Simulation summary

crystal; space group; functional; volume [Å³/atom]
Sc3Hf2Ga3; P63/mcm; DFT-r2SCAN; 20
RbKHf6Ti9C12O6; P-31m; DFT-r2SCAN; 12
MnB13C; #46; DFT-r2SCAN; 7
Rb6MnW2O12; #12; r²SCAN+U; 20